GGA-PBEsol gives BAl2PAs2 in P3m1 (remark: doubtful) a mean electron effective mass of 0.14 electron masses.

r²SCAN predicts that Al2GaSbAs2 in I-4m2 has a mean electron effective mass of 0.19 electron masses.

GGA-PBE gives B1 LiCl a mean electron effective mass of 0.47 electron masses.

LDA predicts that Al2GaP3 in I-4m2 (remark: doubtful) has a mean electron effective mass of 0.33 electron masses.

GGA-PBEsol gives B2AlN3 in Imm2 a mean electron effective mass of 0.40 electron masses.

GGA-PBEsol predicts that beta-cristobalite SiO2 in I-42d (+2% uniaxial strain along [001], other dimensions held) has a mean electron effective mass of 0.55 electron masses. In experiments on SiO2 (amorphous), the electron mass is 0.5 m_e (film, tunnelling effective mass, thermally grown thin oxide, Fowler-Nordheim tunnelling).

GLLB-SC predicts that K2NiF4-type SnBa2O4 (-0.8% uniaxial strain along [001]) has a mean electron effective mass of 0.45 electron masses.

GLLB-SC gives cubic K3Bi in Fm-3m a mean electron effective mass of 0.16 electron masses.

GGA-PBEsol predicts that wurtzite BeS has a mean electron effective mass of 0.41 electron masses.

LDA predicts that GaBPSb in P3m1 has a mean electron effective mass of 0.36 electron masses.

GGA-PBE gives SiSe2 in P41212 a mean electron effective mass of 0.57 electron masses.

GGA-PBEsol predicts that InB2N3 in P3m1 has a mean electron effective mass of 0.28 electron masses.

GGA-PBEsol gives ZnMgSe2 in P3m1 (-1.5% biaxial strain in the (0001) plane, other dimensions held) a mean electron effective mass of 0.13 electron masses.

RPBE predicts that ZnPbS2 in P-4m2 (on the lattice of CdZnS2) has a mean electron effective mass of 0.46 electron masses.

LDA gives ZnBeS2 in P3m1 (-1% uniaxial strain along [0001]) a mean electron effective mass of 0.45 electron masses.

GLLB-SC gives zinc-blende InP in F-43m (-1.5% uniaxial strain along [001]) a mean electron effective mass of 0.08 electron masses. In experiments on unstrained InP (F-43m), the electron mass is 0.077 m_e (conductivity).

GGA-PBEsol predicts that KLaS2 in R-3m has a mean electron effective mass of 0.66 electron masses.

PBE+D3+U gives ZnSiN2 in R-3m a mean electron effective mass of 0.41 electron masses.

GGA-PBEsol predicts that Al4PAs3 in I-42m has a mean electron effective mass of 0.30 electron masses.

GGA-PBEsol predicts that CaBe2P2 in P-3m1 (remark: doubtful) has a mean electron effective mass of 0.42 electron masses.

GGA-PBEsol predicts that cubic antiperovskite Ca3NBi has a mean electron effective mass of 0.12 electron masses.

GGA-PBE gives 3C-SiC in F-43m (+0.5% biaxial strain in the (001) plane) (remark: doubtful: the result may have an error that comes from the set-up or the analysis) a mean electron effective mass of 0.30 electron masses. Measurements on unstrained SiC (zincblende, F-43m) find an electron mass of 0.31 m_e.

LDA predicts that LuY2Na3S6 in C2/m (remark: doubtful) has a mean electron effective mass of 0.48 electron masses.

LDA predicts that NaNCO in R3m has a mean electron effective mass of 0.64 electron masses.

GGA-PBEsol gives NaInO2 in R-3m (+1% uniaxial strain along [0001], other dimensions held) a mean electron effective mass of 0.27 electron masses.

GGA-PBEsol gives MgGeN2 in R3m (remark: doubtful: the gap is so narrow that the bands may be inverted) a mean electron effective mass of 0.10 electron masses.

BLYP predicts that zincblende SiGe in F-43m (-0.5% biaxial strain in the (001) plane) has a mean electron effective mass of 0.14 electron masses.

r2SCAN+rVV10 predicts that zincblende CdTe has a mean electron effective mass of 0.09 electron masses. When CdTe (F-43m) is measured, the electron mass is 0.106 m_e.

r²SCAN predicts that Ga2MgGeN4 in I-4 has a mean electron effective mass of 0.20 electron masses.

GFN1-xTB (tight binding) gives zincblende BAs (+1.5% biaxial strain in the (001) plane) a mean electron effective mass of 0.37 electron masses.

r²SCAN predicts that cristobalite-type BPO4 in I-4 (+1% biaxial strain in the (100) plane) has a mean electron effective mass of 0.56 electron masses.

MS2 predicts that rocksalt MgS has a mean electron effective mass of 0.35 electron masses.